Simulation summary

formula & system & method & excitation energy from the lowest to the next electron configuration found at 0.2 Å [eV] & excitation energy from the lowest to the next electron configuration found at 0.25 Å [eV] & excitation energy from the lowest to the next electron configuration found at 0.3 Å [eV] & excitation energy from the lowest to the next electron configuration found at 0.35 Å [eV] & excitation energy from the lowest to the next electron configuration found at 0.4 Å [eV] & excitation energy from the lowest to the next electron configuration found at 0.45 Å [eV] \\
\hline
isolated neutral Na–Zr atom pair & lowest electronic state found & scalar-relativistic r2SCAN & 0.73 & 0.25 & 0.87 & 0.74 & 0.41 & 0.16 \\